Computed values

compound, symmetry, system, functional, remark, "κ_ph (T = 300 K, n_def = 1 × 10¹⁷ cm⁻³) [W/m-K]", κ_lat(300 K) at a defect concentration of 1×10¹⁸ cm⁻³ [W/m-K], lattice heat conductivity for 1 × 10¹⁹ defects per cubic centimeter at 300 K [W/m-K], "lattice thermal conductivity κ_L (300 K, 1e20 defects/cm³) [W/m-K]"
diamond cubic silicon, Fd3̄m, "interstitial Au, defect charge +1, carrier-phonon scattering not included", HSE06 (partly with r2SCAN force constants) + T-matrix and Boltzmann transport, "the same calculation in r2SCAN missed its lab check on dopants that give free carriers; from a small supercell, whose images affect the defect strongly; rough, as an atom is too loosely held to be harmonic", 171, 159, 120, 49.0